Calculated properties

| Formula | Symmetry | Functional | Absorption of a small sphere in water (400 to 700 nm) [μm²/μm³] | Absorption of a small sphere in water (700 to 1350 nm) [μm²/μm³] |
|---|---|---|---|---|
| Zr2CuP | Amm2 | DFT (r2SCAN) | 13 | 6.4 |
| Ti3NbC2P2 | P3m1 | DFT (r2SCAN) | 12 | 5.3 |
| Hf4TaC5 | R-3m | DFT (r2SCAN) | 14 | 9.4 |
| In6Ga5Sn | C2/m | DFT (r2SCAN) | 5.2 | 1.5 |
| La3Mg7Ag2 | R-3m | DFT (r2SCAN) | 23 | 4.9 |
| TbReB4 | Pbam | DFT (r2SCAN) | 12 | 5.0 |
| Ni5As | Cmmm | DFT (r2SCAN) | 16 | 3.7 |
| TiNbSnB | P-6m2 | DFT (r2SCAN) | 10 | 5.7 |